* scandium gallium molybdenum oxide (ScGaMoO6) (No. 102): r2SCAN shifted to the HSE06 gap photon energy hν at the 1 per micron onset of direct absorption 3.42 eV, theoretical energy difference ΔE (absorption onset minus band gap) 0.55 eV, photon energy hν at the 10 per micron onset of direct absorption 3.71 eV, optical absorption coefficient for vertical transitions at a wavelength of 589 nm 0.00 per μm, maximum theoretical PV efficiency for a 0.5-micrometer-thick absorber (direct absorption only) 1.6 %
* C7H11ClN2OS (No. 5): r2SCAN+rVV10 shifted to the HSE06 gap photon energy hν at the 1 per micron onset of direct absorption 5.06 eV, theoretical energy difference ΔE (absorption onset minus band gap) 0.05 eV, photon energy hν at the 10 per micron onset of direct absorption 5.06 eV, optical absorption coefficient for vertical transitions at a wavelength of 589 nm 0.00 per μm, maximum theoretical PV efficiency for a 0.5-micrometer-thick absorber (direct absorption only) 0.0 %
* CsCdMoF6 (Imma): r2SCAN+U shifted to the HSE06 gap photon energy hν at the 1 per micron onset of direct absorption 5.24 eV, theoretical energy difference ΔE (absorption onset minus band gap) 1.89 eV, photon energy hν at the 10 per micron onset of direct absorption 6.77 eV, optical absorption coefficient for vertical transitions at a wavelength of 589 nm 0.00 per μm, maximum theoretical PV efficiency for a 0.5-micrometer-thick absorber (direct absorption only) 0.0 %
* gadolinium silver tungsten oxide (GdAgW2O8) (No. 12): r2SCAN shifted to the HSE06 gap photon energy hν at the 1 per micron onset of direct absorption 4.70 eV, theoretical energy difference ΔE (absorption onset minus band gap) 0.21 eV, photon energy hν at the 10 per micron onset of direct absorption 5.17 eV, optical absorption coefficient for vertical transitions at a wavelength of 589 nm 0.00 per μm, maximum theoretical PV efficiency for a 0.5-micrometer-thick absorber (direct absorption only) 0.0 %
* ClLaO4S (No. 14): r2SCAN shifted to the HSE06 gap photon energy hν at the 1 per micron onset of direct absorption 6.55 eV, theoretical energy difference ΔE (absorption onset minus band gap) 0.04 eV, photon energy hν at the 10 per micron onset of direct absorption 6.73 eV, optical absorption coefficient for vertical transitions at a wavelength of 589 nm 0.00 per μm, maximum theoretical PV efficiency for a 0.5-micrometer-thick absorber (direct absorption only) 0.0 %
* H6K2O10SeTe (No. 15): r2SCAN shifted to the HSE06 gap photon energy hν at the 1 per micron onset of direct absorption 6.06 eV, theoretical energy difference ΔE (absorption onset minus band gap) 0.35 eV, photon energy hν at the 10 per micron onset of direct absorption 6.87 eV, optical absorption coefficient for vertical transitions at a wavelength of 589 nm 0.00 per μm, maximum theoretical PV efficiency for a 0.5-micrometer-thick absorber (direct absorption only) 0.0 %
* sodium cerium yttrium sulfide (Na4CeY3S8) (No. 166): r2SCAN shifted to the HSE06 gap photon energy hν at the 1 per micron onset of direct absorption 3.08 eV, theoretical energy difference ΔE (absorption onset minus band gap) 0.29 eV, photon energy hν at the 10 per micron onset of direct absorption 5.53 eV, optical absorption coefficient for vertical transitions at a wavelength of 589 nm 0.00 per μm, maximum theoretical PV efficiency for a 0.5-micrometer-thick absorber (direct absorption only) 3.2 %
* Br4F4SnSr3 (No. 99): r2SCAN shifted to the HSE06 gap photon energy hν at the 1 per micron onset of direct absorption 4.30 eV, theoretical energy difference ΔE (absorption onset minus band gap) 0.51 eV, photon energy hν at the 10 per micron onset of direct absorption 4.74 eV, optical absorption coefficient for vertical transitions at a wavelength of 589 nm 0.00 per μm, maximum theoretical PV efficiency for a 0.5-micrometer-thick absorber (direct absorption only) 0.0 %
* BiGdO2S (No. 156): r2SCAN shifted to the HSE06 gap photon energy hν at the 1 per micron onset of direct absorption 3.78 eV, theoretical energy difference ΔE (absorption onset minus band gap) 0.43 eV, photon energy hν at the 10 per micron onset of direct absorption 3.83 eV, optical absorption coefficient for vertical transitions at a wavelength of 589 nm 0.00 per μm, maximum theoretical PV efficiency for a 0.5-micrometer-thick absorber (direct absorption only) 0.3 %
* strontium erbium bismuth oxide (Sr2ErBiO6) (No. 14): r2SCAN shifted to the HSE06 gap (remark: 4f levels left out) photon energy hν at the 1 per micron onset of direct absorption 4.14 eV, theoretical energy difference ΔE (absorption onset minus band gap) 0.35 eV, photon energy hν at the 10 per micron onset of direct absorption 4.35 eV, optical absorption coefficient for vertical transitions at a wavelength of 589 nm 0.00 per μm, maximum theoretical PV efficiency for a 0.5-micrometer-thick absorber (direct absorption only) 0.0 %
* C22H28Cl6O9 (No. 160): r2SCAN+rVV10 shifted to the HSE06 gap photon energy hν at the 1 per micron onset of direct absorption 5.63 eV, theoretical energy difference ΔE (absorption onset minus band gap) 0.07 eV, photon energy hν at the 10 per micron onset of direct absorption 5.96 eV, optical absorption coefficient for vertical transitions at a wavelength of 589 nm 0.00 per μm, maximum theoretical PV efficiency for a 0.5-micrometer-thick absorber (direct absorption only) 0.0 %
* Ho2O2(CN2) (P-3m1): r2SCAN shifted to the HSE06 gap (remark: 4f levels left out) photon energy hν at the 1 per micron onset of direct absorption 6.05 eV, theoretical energy difference ΔE (absorption onset minus band gap) 0.84 eV, photon energy hν at the 10 per micron onset of direct absorption 6.39 eV, optical absorption coefficient for vertical transitions at a wavelength of 589 nm 0.00 per μm, maximum theoretical PV efficiency for a 0.5-micrometer-thick absorber (direct absorption only) 0.0 %
* C9H6CrO3 (No. 11): r2SCAN+rVV10 shifted to the HSE06 gap photon energy hν at the 1 per micron onset of direct absorption 4.24 eV, theoretical energy difference ΔE (absorption onset minus band gap) 0.06 eV, photon energy hν at the 10 per micron onset of direct absorption 4.30 eV, optical absorption coefficient for vertical transitions at a wavelength of 589 nm 0.00 per μm, maximum theoretical PV efficiency for a 0.5-micrometer-thick absorber (direct absorption only) 0.0 %
* Mg2O7PV (No. 8): r2SCAN shifted to the HSE06 gap photon energy hν at the 1 per micron onset of direct absorption 4.71 eV, theoretical energy difference ΔE (absorption onset minus band gap) 0.05 eV, photon energy hν at the 10 per micron onset of direct absorption 4.81 eV, optical absorption coefficient for vertical transitions at a wavelength of 589 nm 0.00 per μm, maximum theoretical PV efficiency for a 0.5-micrometer-thick absorber (direct absorption only) 0.0 %
* Rb2GdGaSi4O12 (C2/c): r2SCAN shifted to the HSE06 gap photon energy hν at the 1 per micron onset of direct absorption 6.51 eV, theoretical energy difference ΔE (absorption onset minus band gap) 0.61 eV, photon energy hν at the 10 per micron onset of direct absorption 7.78 eV, optical absorption coefficient for vertical transitions at a wavelength of 589 nm 0.00 per μm, maximum theoretical PV efficiency for a 0.5-micrometer-thick absorber (direct absorption only) 0.0 %
* C24H20N2O10Pb2 (No. 2): r2SCAN+rVV10 shifted to the HSE06 gap photon energy hν at the 1 per micron onset of direct absorption 4.67 eV, theoretical energy difference ΔE (absorption onset minus band gap) 0.09 eV, photon energy hν at the 10 per micron onset of direct absorption 4.79 eV, optical absorption coefficient for vertical transitions at a wavelength of 589 nm 0.00 per μm, maximum theoretical PV efficiency for a 0.5-micrometer-thick absorber (direct absorption only) 0.0 %